When neutral antisite scandium on the yttrium sublattice in YScNb2Ge2 (P4mm, No. 99) (24-atom simulation cell) is calculated with DFT-r2SCAN, the mean outward shift of the defect site's first shell of neighbours is -0.040 Å and the largest shift of a host atom is 0.058 Å. When a neutral missing titanium atom in MgTi2Pd4Zn (R-3m, No. 166) (32-atom simulation cell) is calculated with DFT-r2SCAN, the mean outward shift of the defect site's first shell of neighbours is 0.003 Å and the largest shift of a host atom is 0.303 Å. When a neutral Al vacancy in Mg3AlB8 (P6/mmm) (48-atom cell) is calculated with DFT-r2SCAN, the mean outward shift of the defect site's first shell of neighbours is -0.026 Å and the largest shift of a host atom is 0.096 Å. We ran DFT-r2SCAN on a neutral missing lanthanum atom (next to 2 Bi, 1 Co, 4 La and 3 Sn) in La4CoSnBi (P2_1/m, No. 11) (28-atom simulation cell) and found that its mean outward shift of the defect site's first shell of neighbours is 0.069 Å and its largest shift of a host atom is 0.375 Å. When neutral antisite zirconium on the zinc sublattice (8-fold site) in Y2ZrZn3 (P-3m1, No. 164) (36-atom simulation cell) is calculated with DFT-r2SCAN, the mean outward shift of the defect site's first shell of neighbours is 0.075 Å and the largest shift of a host atom is 0.205 Å. When a neutral N vacancy (site 3 of 4) in Zr8CN7 (P4/mmm) (32-atom cell) is calculated with DFT-r2SCAN, the mean outward shift of the defect site's first shell of neighbours is 0.036 Å and the largest shift of a host atom is 0.039 Å. We ran DFT-r2SCAN on a neutral Nb vacancy in Nb2Pd9Sb (P4/mmm) (24-atom cell) and found that its mean outward shift of the defect site's first shell of neighbours is -0.005 Å and its largest shift of a host atom is 0.328 Å. We ran DFT-r2SCAN on a neutral missing arsenic atom (next to 4 Al) in InAl5As3Sb3 (P3m1, No. 156) (36-atom simulation cell) and found that its mean outward shift of the defect site's first shell of neighbours is -0.219 Å and its largest shift of a host atom is 0.735 Å. We ran DFT-r2SCAN on a neutral missing oxygen atom in Ba4GaO (Pmn2_1, No. 31) (24-atom simulation cell) and found that its mean outward shift of the defect site's first shell of neighbours is 0.271 Å and its largest shift of a host atom is 0.373 Å. When a neutral missing nickel atom (site 2 of 4) in Ir3PtNi4Si8 (Pm, No. 6) (32-atom simulation cell) is calculated with DFT-r2SCAN, the mean outward shift of the defect site's first shell of neighbours is -0.023 Å and the largest shift of a host atom is 0.144 Å. We ran DFT-r2SCAN on a neutral Al vacancy (site 3 of 3) in Zr2CoAl8 (P4/mmm) (33-atom cell) and found that its mean outward shift of the defect site's first shell of neighbours is -0.038 Å and its largest shift of a host atom is 0.375 Å. When a neutral Si vacancy (site 5 of 8) in SnGe2Si4 (R3m) (42-atom cell) is calculated with DFT-r2SCAN (remark: doubtful: a label or description may not fit the structure that was computed), the mean outward shift of the defect site's first shell of neighbours is -0.572 Å. We ran DFT-r2SCAN on neutral antisite ruthenium on the zirconium sublattice in Zr2RuGa8 (P4/mmm, No. 123) (44-atom simulation cell) and found that its mean outward shift of the defect site's first shell of neighbours is -0.089 Å and its largest shift of a host atom is 0.141 Å. We ran DFT-r2SCAN on a neutral missing iron atom in Fe2AlSi (Pm-3m, No. 221) (32-atom simulation cell) and found that its mean outward shift of the defect site's first shell of neighbours is 0.028 Å and its largest shift of a host atom is 0.168 Å. When a neutral missing silicon atom (site 3 of 3) in SiO2 (P1, No. 1) (48-atom simulation cell) is calculated with DFT-HSE06, the mean outward shift of the defect site's first shell of neighbours is -0.109 Å and the largest shift of a host atom is 1.195 Å. We ran DFT-HSE06 on a neutral Cd-on-Te antisite (site 3 of 3) in Cd2Zn6S5Te3 (P3m1) (48-atom cell) and found that its mean outward shift of the defect site's first shell of neighbours is 0.023 Å and its largest shift of a host atom is 0.247 Å. When a neutral missing silicon atom (site 6 of 8) in Si8Ge3Sn5 (P1, No. 1) (32-atom simulation cell) is calculated with DFT-r2SCAN (remark: doubtful: a label or description may not fit the structure that was computed), the mean outward shift of the defect site's first shell of neighbours is -0.574 Å. When neutral antisite boron on the iron sublattice (3-fold site) in Fe12B5Si (Immm, No. 71) (36-atom simulation cell) is calculated with DFT-r2SCAN, the mean outward shift of the defect site's first shell of neighbours is -0.059 Å and the largest shift of a host atom is 0.172 Å. We ran DFT-r2SCAN on neutral antisite silver on the zirconium sublattice in ZrPd5Ag2 (I4/mmm, No. 139) (32-atom simulation cell) and found that its mean outward shift of the defect site's first shell of neighbours is 0.014 Å and its largest shift of a host atom is 0.024 Å. When a neutral missing molybdenum atom (3-fold site) in TaMoC2 (P-6, No. 174) (36-atom simulation cell) is calculated with DFT-r2SCAN, the mean outward shift of the defect site's first shell of neighbours is 0.315 Å and the largest shift of a host atom is 0.315 Å. When neutral antisite nitrogen on the carbon sublattice in CoAg3C6N6 (P-31m, No. 162) (32-atom simulation cell) is calculated with DFT-r2SCAN, the mean outward shift of the defect site's first shell of neighbours is 0.180 Å and the largest shift of a host atom is 0.385 Å. When a neutral missing selenium atom in YInSe3 (R3c, No. 161) (30-atom simulation cell) is calculated with DFT-HSE06, the mean outward shift of the defect site's first shell of neighbours is -0.079 Å and the largest shift of a host atom is 0.949 Å. We ran DFT-r2SCAN on neutral antisite palladium on the titanium sublattice in Ti4PdS8 (I-4m2, No. 119) (26-atom simulation cell) and found that its mean outward shift of the defect site's first shell of neighbours is 0.007 Å and its largest shift of a host atom is 0.099 Å. We ran DFT-r2SCAN on a neutral missing tin atom in Y5Ga2Sn (Fmmm, No. 69) (32-atom simulation cell) and found that its mean outward shift of the defect site's first shell of neighbours is 0.037 Å and its largest shift of a host atom is 0.093 Å. We ran DFT-r2SCAN on neutral antisite magnesium on the vanadium sublattice (site 4 of 4) in MgV4O8 (Pm, No. 6) (26-atom simulation cell) and found that its mean outward shift of the defect site's first shell of neighbours is 0.062 Å and its largest shift of a host atom is 0.282 Å. When neutral antisite platinum on the copper sublattice (site 1 of 3) in Pt3Cu5 (R-3m, No. 166) (32-atom simulation cell) is calculated with DFT-r2SCAN, the mean outward shift of the defect site's first shell of neighbours is 0.028 Å and the largest shift of a host atom is 0.058 Å. When neutral antisite iron on the aluminum sublattice in Y2Fe3Al (R-3m, No. 166) (24-atom simulation cell) is calculated with DFT-r2SCAN, the mean outward shift of the defect site's first shell of neighbours is -0.064 Å and the largest shift of a host atom is 0.064 Å. We ran DFT-r2SCAN on a neutral missing niobium atom in ZrNbMn4 (F-43m, No. 216) (24-atom simulation cell) and found that its mean outward shift of the defect site's first shell of neighbours is 0.071 Å and its largest shift of a host atom is 0.211 Å. When a neutral missing iron atom (site 1 of 2) in LuFe2 (P6_3/mmc, No. 194) (36-atom simulation cell) is calculated with DFT-PBEsol, the mean outward shift of the defect site's first shell of neighbours is 0.038 Å and the largest shift of a host atom is 0.045 Å. We ran DFT-r2SCAN on a neutral missing lanthanum atom in MgLa3O (Pm-3m, No. 221) (40-atom simulation cell) and found that its mean outward shift of the defect site's first shell of neighbours is 0.052 Å and its largest shift of a host atom is 0.129 Å. We ran DFT-r2SCAN on a neutral missing silver atom (site 2 of 3) in Sr2Ag4SnGe3 (P-4m2, No. 115) (30-atom simulation cell) and found that its mean outward shift of the defect site's first shell of neighbours is -0.042 Å and its largest shift of a host atom is 0.087 Å. When neutral antisite silicon on the zirconium sublattice in Zr2Al2Si2C5 (R-3m, No. 166) (33-atom simulation cell) is calculated with DFT-r2SCAN, the mean outward shift of the defect site's first shell of neighbours is -0.039 Å and the largest shift of a host atom is 0.120 Å.